DFT results

We ran GGA-PBEsol on a neutral Hf vacancy defect (Vac_Hf) in ordered Hf0.25Zr0.75 [P-6m2, hexagonal] (36-atom cell) and found that its near-Fermi-level density of states (DOS, window half-width ≈ 0.4 eV) is 1.071 states/eV per atom.